Computed values

r2SCAN shifted to the HSE06 gap+SOC gives Bi5O7I in C2/m a refractive index at long wavelengths of 2.43, an electronic permittivity of 5.90, a refractive index at 589 nm of 2.57, a birefringence at long wavelengths of 0.133, a birefringence at 589 nm of 0.172 and a Abbe number of 13.

r2SCAN+U shifted to the HSE06 gap predicts that brownmillerite Ca2MnFeO5 has a refractive index at long wavelengths of 2.03, an electronic permittivity of 4.11, a refractive index at 589 nm of 2.10, a birefringence at long wavelengths of 0.012, a birefringence at 589 nm of 0.016 and a Abbe number of 18.